intermetallic Li8Pb3 (110) (space group C2/m, monoclinic), thickness t = 12.1 Å by SevenNet-0 (machine-learned potential) → E_surf 0.56 J m⁻²
sodium cyanide (NaCN) (space group Pnma, orthorhombic) by PBEsol → ρ_calc 1.033 g/cm^3, mean NN distance 1.592 Å, lattice parameter a 9.857 Å, unit-cell parameter b 4.297 Å, unit cell dimension c 7.441 Å, average bond length from Na to its 4 closest atoms 2.454 Å [lab value: NaCN (cubic, Fm-3m): density 1.596 g/cm³ (293 K)]
InAl2NP2 (100) (space group Imm2, orthorhombic), thickness t = 3.8 Å by r2SCAN → EA 3.30 eV
magnesium cadmium mercury selenide MgCd2HgSe4 (space group Pmm2, orthorhombic) by LDA → theoretical maximum bandgap in the neighbourhood of the Fermi energy 0.449 eV, theoretical E_LUMO − E_HOMO 0.449 eV
Ga3N2P (space group R3, rhombohedral), Mn replacing Ga (Mn_Ga) (next to 3 N and 1 P), on 1 of 24 sublattice sites by evGW@r2SCAN (remark: doubtful) → theoretical maximum bandgap in the neighbourhood of the Fermi energy 0.958 eV, theoretical E_LUMO − E_HOMO 0.958 eV
WRh3 (space group C2/m), neutral W-on-Rh antisite (site 2 of 3), 32-atom cell, Rh-rich by PET-OMat-S (machine-learned potential) → formation energy E_f 1.72 eV
Mn5Si3-type Y5Si3, Re replacing Si (Re_Si), on 1 of 12 sublattice sites by r2SCAN+SOC (remark: doubtful: it includes the strain energy of another functional's geometry) → energy of substitution 2.99 eV
ordered AlAs0.5Sb0.5 (space group R-3m, rhombohedral) by SCAN+rVV10 → D(E) averaged from about 0.4 eV below to about 0.4 eV above E_F 0.340 states/eV per atom
Sn3InGe11C3 (space group P1, triclinic), closely spaced dopants by HSE03 → D(E) averaged from about 0.4 eV below to about 0.4 eV above E_F 0.197 states/eV per atom
Mg2Au4AgAl (space group R-3m), (11-20) surface, 4.5 Å film by r2SCAN → D(E) averaged from about 0.2 eV below to about 0.2 eV above E_F 0.388 states/eV per atom
CrMn2Pt (space group P4/mmm), neutral Cr-on-Pt antisite, 32-atom cell by PBEsol+DMFT → long-time d-shell moment in the paramagnet (maximum over sites) 3.938 Bohr magnetons, instantaneous d-shell moment (maximum over sites) 4.098 Bohr magnetons
scandium iron selenide Sc6FeSe2 (space group P-62m, hexagonal), (10-10) facet, thickness t = 6.3 Å by r2SCAN → mean NN distance 2.656 Å, distance between the top and bottom atomic planes of the slab 4.673 Å, smallest interatomic separation 2.553 Å
Pb4SnSTe4 (010) (space group Cm, monoclinic), thickness t = 4.6 Å by HSE06 (remark: doubtful: it includes the strain energy of another functional's geometry) → E_surf 0.14 J m⁻²
ordered ZnSe0.4Te0.6 (space group Imm2, orthorhombic) by SevenNet-l3i5 (machine-learned potential) → VRH shear modulus G 20.24 GPa, isotropic Young's modulus in the Voigt–Reuss–Hill (VRH) scheme 53.40 GPa, Poisson's ratio (Voigt–Reuss–Hill average) 0.319, longitudinal wave speed c_L in a polycrystal 3.785 km/s, transverse sound velocity v_t of the polycrystalline aggregate 1.952 km/s, Debye characteristic temperature from elastic data 216.6 K
intermetallic PdAg3, thin (100)-oriented layer, t_film ≈ 12 Å, surface ∥ parent {0001}_hex, Au replacing the outermost Ag by r2SCAN → E_vac − E_F 5.08 eV
intermetallic CuAl7 (space group P1, triclinic), neutral C in an interstitial position (C_i), Cu-rich limit, 32-atom supercell by SevenNet-0 (machine-learned potential) → formation energy E_f 0.99 eV